Simulation summary

formula; symmetry; theory; result
rhombohedral Ti8N5; R-3m, No. 166; r²SCAN; formation enthalpy -1.6 eV per atom
ScTi3N4; Cmmm; r²SCAN; "equilibrium crystal shape (ECS) elongation 1; equilibrium morphology flatness 1; weighted surface energy γ̄ (Wulff shape) 1.45 J m-2; formation energy at a particle size of 5 nm -1.867 eV per atom; sphericity Ψ of the equilibrium particle shape 0.81"
trigonal Lu3BiSe2; P-3m1, No. 164; r2SCAN+rVV10; volume per atom 24 Å3/atom
(011)-oriented orthorhombic Ba2PrGaS5 surface; Ima2, No. 46; r²SCAN; surface energy 0.6 J m-2